[r2SCAN+rVV10 shifted to the HSE06 gap] triclinic C14H10F6N2 in P-1, #2: refractive index at 589 nm (at 52° from a) = 1.54, refractive index at 589 nm (at 41° from a) = 1.63, refractive index at 589 nm (at 36° from b) = 1.86
[r2SCAN] hexagonal Sn6Au3Sr2 in P-62m, #189: nearest neighbours (Au–Sn) = 2.69 Å, nearest neighbours (Sr–Sn) = 3.48 Å
[r2SCAN] trigonal Zn2LaBaGe2 in P-3m1, #164: unscreened plasma energy of free electrons = 2.29 eV, least unscreened plasma energy over polarisations = 0.93 eV, lowest plasmon = 11.88 eV, sunlight absorbed by an opaque piece = 54 %, daylight through a 10 nm film = 34 %, width of hyperbolic range = 0.00 eV
[r2SCAN] rhombohedral PtRh in R-3m, #166: formation energy = 0.00 eV/atom
[r2SCAN] tetragonal AlNbCu2 in P4/mmm, #123: shear modulus = 60.4 GPa, Young's modulus = 161 GPa, Poisson ratio = 0.33, density = 7.43 g/cm³, hydrostatic bulk modulus = 160 GPa, universal anisotropy index = 3.1
[r2SCAN] orthorhombic CuTi4C2 in Cmcm, #63: elastic constant (C44) = 86.0 GPa, elastic constant (C55) = 112 GPa, elastic constant (C66) = 144 GPa
[r2SCAN] orthorhombic RhGeO4 in Cmmm, #65: computed band gap = 0.00 eV
[r2SCAN+rVV10] AuCl in I41/amd: electron effective mass = 0.20 m_e
[r2SCAN+U] CoIn2NpO8 in C2/m: volume = 12.7 Å³/atom
[r2SCAN+rVV10] orthorhombic C3H8ClNO2 in P2_12_12_1, #19: electron effective mass = 13.00 m_e
[r2SCAN] monoclinic PaMnSeS2 in P2_1/m, #11: nearest neighbours (Mn–S) = 2.50 Å, nearest neighbours (Mn–Se) = 2.67 Å, nearest neighbours (Pa–S) = 2.75 Å
[r2SCAN+rVV10 shifted to the HSE06 gap] orthorhombic InSiAs in Imm2, #44: refractive index at long wavelengths = 3.42, electronic permittivity = 11.7, refractive index at 589 nm = 4.30, birefringence at long wavelengths = 0.201, birefringence at 589 nm = 0.532, onset of direct absorption at 1 per μm = 1.53 eV
[r2SCAN] cubic BiInPt in F-43m, #216: colour CIELAB (L*) = 82, colour CIELAB (a*) = -4, colour CIELAB (b*) = 3, colour CIELAB (C*) = 5
[r2SCAN+rVV10] monoclinic Sn3BiSe6 in P2_1/m, #11: mean Bader basin volume (Bi) = 25.1 Å³, mean Bader basin volume (Sn) = 20.8 Å³, mean Bader basin volume (Se) = 31.3 Å³
[r2SCAN] MnRuAl2 in P4/mmm: reflectance (450 nm) = 53 %, reflectance (550 nm) = 51 %, reflectance (633 nm) = 49 %, reflectance (650 nm) = 49 %
[r2SCAN] tetragonal AuCuPd in I4mm, #107: formation energy = -0.12 eV/atom